RPBE//r²SCAN+rVV10 run on OH-terminated α-cristobalite SiO₂(101), 4.9 single SiOH/nm², reaction O-SiH(NMe2)2* + O → O-Si(NMe2)2* + OH (hydrogen abstraction by a radical; following O-H* + SiH(NMe2)3 → O-SiH(NMe2)2* + HNMe2; the grafted Si is bonded to one O of the surface), in-plane supercell area 1.63 nm² (remark: not checked against measurements) finished: best-site reaction energy including product desorption, from separated reactants to separated products (best of the sites found) = -0.67 eV